First-principles data

Calculations on an O atom (bonded to 3 In and 1 Ga; 2.80 Å from the defect) at an O vacancy holding two H (charge +2; as one H on metal and a hydroxyl; the missing O was bonded to 2 In and 1 Ga; nearest metals Ga at 1.9 Å, In at 2.2 Å, In at 2.2 Å, In at 3.4 Å and In at 3.7 Å) in amorphous In-Ga oxide (In:Ga = 2:1) with HSE06 on r2SCAN geometries (remark: such values missed their lab check; a learned potential made the glass) yield a quadrupole coupling C_Q of ¹⁷O of -2.91 MHz.
Calculations on an extra Ni atom in H-free amorphous silicon oxycarbide with 9% C (εF = Eg/2, referenced to the VBM) with HSE06 on r2SCAN geometries (remark: not checked against measurements; the glass is a bond-switching model) yield a most stable charge state of 1 e.
With BEEF-vdW on rev-vdW-DF2 geometries, we obtain for an ordered monolayer of the phosphonic acid C11H26NO3P (R-PO(OH)2 → RPO3H* + ½ H2, R = 11-aminoundecyl) on bare Ir(111) (3.93 molecules per nm², 1 per cell) (remark: this kind of calculation missed its lab check; such changes were mostly too negative) a change in work function on coating of -2.87 eV.
Calculations on one impact of a neutral 5 eV O atom on a-Si3N4 with F and NH (rearranged structure) (incident along the surface normal, on a trajectory passing 1.77 Å from the H atom 0.7 Å above the top and 1.30 Å from the N atom at the top, substrate at 0 K) with r2SCAN meta-GGA (remark: not checked against measurements; one trajectory, not a mean; a learned potential made the glass) yield a lasting energy change (of the relaxed slab holding the O and whatever left it, at rest, over the untouched slab and the free projectile) of -1.04 eV.
Calculations on the product complex of the gas-phase protolysis WOF3I + HI → WOF2I2 + HF (singlet) with ωB97M-V//ωB97X-D3(BJ) (remark: not checked against measurements) yield an enthalpy at 298 K relative to the separated reactants of 1.6 kJ/mol.
With DD-r2SCAN, we obtain for a vacancy of Y in cubic Y2O3 (Ia-3) (on the Y site with 6 O neighbours at a mean 2.28 Å, net spin 0 μB at charge -1 and 1 μB at charge -2, in a metastable form at charge -2) (remark: one charge is never the lowest (negative U); a lower electronic state was found; one vibration describes it poorly; such values missed their lab check) a Huang Rhys factor (charge -1, from the geometry of charge -2) of 27, an effective phonon energy (charge -1, along the -1/-2 configuration coordinate) of 112 meV, a Huang Rhys factor (charge -2, from the geometry of charge -1) of 110 and an effective phonon energy (charge -2, along the -1/-2 configuration coordinate) of 42 meV.
Calculations on the TiN/AlN/TiN stack in short circuit ((0001)-oriented wurtzite film, Ti-terminated (111) electrodes) (8 cation planes thick, rock-salt TiN strained to fit the film, abrupt single-domain model, with 1 N added for each outermost cation at its top interface, polarized toward the top interface) with LDA on r2SCAN+rVV10 geometries (remark: not checked against measurements; sensitive to spin in the reference capacitor) yield a shift of the top interface's electron barrier from the stoichiometric interface's of 0.64 eV.
With PBEsol + harmonic transition-state theory on rescaled r2SCAN geometries and vibrations, we obtain for He migration by the interstitial mechanism in CoSi2 (Fm-3m) (on the way He takes a site of Co and pushes that atom out) (remark: not checked against measurements; one saddle of the network is mostly a move of host atoms, with an assumed prefactor) a log10 of the diffusivity in m²/s (100 °C) of -38.9, a log10 of the diffusivity in m²/s (400 °C) of -24.0, a log10 of the diffusivity in m²/s (800 °C) of -17.1, an activation energy of diffusion (Arrhenius slope at 400 °C) of 2.47 eV and a log10 of the diffusion prefactor D0 in m²/s (400 °C) of -5.5.
With ωB97M-V/C-PCM//B3LYP-D4, we obtain for the aqueous cleavage of the Zr-O bond of Zr(OH)3-OZr(OH)3 (a cluster model of ZrO2) by HF with H3O⁺ (3 further explicit waters, etchant at 1 mol/L, its parts already together, a path on which the metal first binds the new group) (remark: this method missed its lab check; includes the metal's uptake of water; the metal may hold too few waters; forms with a further bridge, which can be much lower, were left out) a Gibbs energy of the product complex relative to the separated reactants (25 °C) of -219.6 kJ/mol.
Calculations on Zr_Si–N_O in α-quartz silica (ground-state configuration in each charge state) with HSE06 hybrid DFT (remark: the pair may not be bound; the supercell may bias an open shell's anisotropy; not checked against measurements) yield a change in formation energy at a hydrostatic volume change of -1.5% (charge 0) of 82 meV, a change in formation energy at a hydrostatic volume change of +1.5% (charge 0) of -78 meV, a change in formation energy at -2% biaxial strain in the (001) plane (charge 0) of 200 meV, a change in formation energy at +2% biaxial strain in the (001) plane (charge 0) of -190 meV, a change in formation energy at -1% strain under uniaxial stress along [100] in the most favourable orientation (charge 0) of -17 meV and a change in formation energy at +1% strain under uniaxial stress along [100] in the most favourable orientation (charge 0) of -83 meV.
Calculations on a single zinc adatom at a close-packed step of Ta(110) with transition-state theory on r2SCAN+rVV10 with PBEsol's prefactor (remark: this method missed its lab check on barriers; the program warned about an electronic state; the slab's magnetism may be an artefact; the prefactor is assumed, and may be tenfold off) yield a rate per path of descending the step by exchange (25 °C) of 0.0071 s⁻¹, a rate per path of descending the step by exchange (100 °C) of 5.2 s⁻¹, a rate per path of descending the step by exchange (250 °C) of 9700 s⁻¹ and a rate per path of descending the step by exchange (400 °C) of 630000 s⁻¹.
With rev-vdW-DF2//r2SCAN+rVV10, we obtain for initially bare rutile SnO2(110), after replacing 0.8 O per nm² by S (1.29 nm² surface cell) (remark: sensitive to the slab's thickness) a shift of the vacuum level from the unmodified surface (against the potential deep in the slab) of -0.01 eV.
Calculations on an ordered monolayer of the thiol C6H6S (R-SH → RS* + ½ H2, R = phenyl) on clean (100) facet of ZrN (surface density 3.18 molecules per nm², 1 in each cell) with BEEF-vdW on rev-vdW-DF2 geometries (remark: this kind of calculation missed its lab check; such changes were mostly too negative) yield a change in work function on coating of 0.91 eV.
Calculations on an antiparallel bilayer of GaSe-type InTe sliding from AbbA BaaB to AbbA CbbC stacking (stacking written from the bottom layer up, anion sites capitalized) with DFT-LDA (remark: not checked against measurements) yield a lattice constant (fixed at the lone layer's) of 4.236 Å, a sliding barrier (out of AbbA CbbC stacking) of 35.82 meV per unit cell, a sliding barrier per area (out of AbbA CbbC stacking) of 2.305 meV/Å², a sliding barrier (out of AbbA BaaB stacking) of 23.21 meV per unit cell and a peak interlayer shear stress (out of AbbA CbbC stacking) of 499 MPa.
Calculations on the point defect Rh_Ga in monoclinic gallium oxide (charge +1, spin 1/2, on the Ga site with 6 O at a mean 2.00 Å, about Cs symmetry, nucleus: Ga with 6 O at 1.92 to 2.10 Å, 3.08 Å from the atom with the most spin, mean of 2 alike) with r2SCAN on HSE06 geometries (remark: the isotropic part lacks core polarization; in a test radical the isotropic part was over 25% off the all-electron value) yield an isotropic ⁶⁹Ga hyperfine coupling a of -12.4 MHz and an axial ⁶⁹Ga hyperfine coupling b (A∥ = a + 2b) of 0.41 MHz.
Calculations on the gas-phase ion-pair formation e⁻ + Pt(OH)(dmap) → Pt(dmap)⁺ + OH⁻ + e⁻ (dmap: 1-dimethylamino-2-propoxo) with B2GP-PLYP-D3(BJ)//ωB97X-D3(BJ) (remark: not checked against measurements) yield a thermochemical threshold energy at 0 K of 8.53 eV.
With PBEsol on HSE06 geometries, we obtain for the point defect Rh_i in 4H-silicon carbide (4H polytype, charge +1, spin 1, about C3v symmetry, nucleus: Si with 4 C at 1.88 to 1.89 Å, 3.78 Å from the atom with the most spin, mean of 3 alike) (remark: the ground state is unsure; the isotropic part lacks core polarization) an isotropic ²⁹Si hyperfine coupling a of -14.2 MHz and an axial ²⁹Si hyperfine coupling b (A∥ = a + 2b) of -0.97 MHz.
With transition-state theory on ωB97M-V//r2SCAN+rVV10, we obtain for the reaction Ga(CH3)3(g) → Ga(CH3)2* + CH3* (dissociative adsorption; Ga(CH3)2 goes to the Sb atom and CH3 to the In atom) at two bonded surface atoms (bare In and bare Sb) on clean InSb(110) (1.80 nm² cell) (remark: r2SCAN+rVV10 missed its lab check on barriers) a log10 of the rate of crossing the barrier in s⁻¹ (from the gas at 1 Torr, per free site, 300 °C) of 2.9, a log10 of the rate of crossing the barrier in s⁻¹ (from the gas at 1 Torr, per free site, 400 °C) of 2.4, a log10 of the rate of crossing the barrier in s⁻¹ (from the gas at 1 Torr, per free site, 500 °C) of 2.1, a log10 of the rate constant of crossing the barrier in s⁻¹ (from the adsorbed state, 300 °C) of 9.7, a log10 of the rate constant of crossing the barrier in s⁻¹ (from the adsorbed state, 400 °C) of 10.1 and a log10 of the rate constant of crossing the barrier in s⁻¹ (from the adsorbed state, 500 °C) of 10.3.
Calculations on RhCl(CO)2* → RhCl(CO)* + CO* on C2H5-precovered Rh(111) (5.0 C2H5/nm²) (surface cell area 1.01 nm²) with harmonic transition-state theory on rev-vdW-DF2 (remark: this method missed its lab check on clean surfaces' barriers; the saddle has no imaginary mode on a rigid slab; may be too fast, as any rise to the separated fragments isn't counted) yield a log10 of the reaction probability per collision from the gas (300 °C, if the layer doesn't block it) of 0.0.
Calculations on the gas-phase ion-pair formation e⁻ + Ni(OH)(hfac) → Ni(hfac)⁺ + OH⁻ + e⁻ (hfac: hexafluoroacetylacetonato) with PBE0-D3(BJ)//ωB97X-D3(BJ) (remark: not checked against measurements) yield a thermochemical threshold energy at 0 K of 10.02 eV.
With HSE06 hybrid DFT, we obtain for Hf_Al–B_Al in aluminum nitride (charge 0, spin 1/2, about C1 symmetry, nucleus: N with 1 B at 1.58 Å, 2 Al at 1.94 to 1.95 Å and 1 Hf at 2.09 Å, 2.09 Å from the atom with the most spin) a principal ¹⁴N hyperfine value (smallest in size) of 16.2 MHz, a principal ¹⁴N hyperfine value (middle in size) of 16.6 MHz, a principal ¹⁴N hyperfine value (largest in size) of 21.7 MHz and a core-polarization part of the isotropic ¹⁴N hyperfine coupling of -0.60 MHz.
With ωB97X-D3(BJ), we obtain for the gas-phase oxidative addition Pt(CH3)2(CO)2 + H2O → PtH(CH3)2(OH)(CO)2 a Hirshfeld charge on the Pt in the first reactant of 0.27 e, a O-H distance (reacting bond in the second reactant) of 0.96 Å, a O-H Mayer bond order (reacting bond in the second reactant) of 1.00 and a Hirshfeld charge on the O in the second reactant of -0.33 e.
Calculations on an O atom (bonded to 1 Si at 1.67 Å and 2 Hf at 2.11 to 2.30 Å; 5.2 Å from the defect's centre; 3.2 Å into the amorphous HfSiO4 from the interface) at an O vacancy (charge +2; 2.8 Å into the amorphous HfSiO4 from the interface) in a stack of HfSiO4 on Si(001) with r2SCAN ΔSCF on HSE06 geometries (remark: atoms' shifts narrowly missed their lab check; one small model of the interface; a final state kept from drawing electrons into an empty level) yield a core-level O 1s binding-energy shift (relative to the mean line inside the amorphous HfSiO4 without the defect) of 1.04 eV.
Calculations on Si-O bond cleavage in Si(OH)3-OH by HF2⁻ in aqueous solution (with 2 extra explicit water molecules and 1 M etchant, via an associative route) with ωB97M-V/SMD//B3LYP-D4 (remark: this method missed its lab check) yield a Gibbs energy of the reactant complex relative to the separated reactants (25 °C) of 3.2 kJ/mol, a Gibbs energy of the first transition state relative to the separated reactants (Si-F forms, 25 °C) of 41.7 kJ/mol, a Gibbs energy of the intermediate relative to the separated reactants (adduct, 25 °C) of 24.4 kJ/mol, a Gibbs energy of the second transition state relative to the separated reactants (Si-O breaks and H transfer, 25 °C) of 40.8 kJ/mol and a Gibbs energy of the product complex relative to the separated reactants (25 °C) of -5.2 kJ/mol.